Calculated properties

Calculations on a (211)-oriented surface of HfZn (Pm-3m, #221) with DFT (r2SCAN) yield an E_surf of 2.06 J m-2.
With r²SCAN+rVV10, we obtain for a (001)-oriented surface of CuCrAs2S6 (C2, #5) an E_surf of 0.16 J m-2.
Calculations on a (113)-oriented surface of Th5Si4 (P4_12_12, #92) with DFT (r2SCAN) yield an E_surf of 1.33 J m-2.
Calculations on the (110) surface of YRu (Pm-3m) with DFT (r2SCAN) yield an E_surf of 1.69 J m-2.
With DFT (r2SCAN), we obtain for a (100)-oriented surface of AcSb (Fm-3m, #225) an E_surf of 0.52 J m-2.
With DFT (r2SCAN), we obtain for a (10-12)-oriented surface of ZrMn2 (P6_3/mmc, #194) an E_surf of 2.10 J m-2.
Calculations on a (120)-oriented surface of MgAl2SiN4 (Pmn2_1, #31) with DFT (r2SCAN) yield an E_surf of 2.24 J m-2.
Calculations on the (001) surface of chalcopyrite ZnGeP2 (I-42d) with DFT (r2SCAN) yield an E_surf of 1.00 J m-2.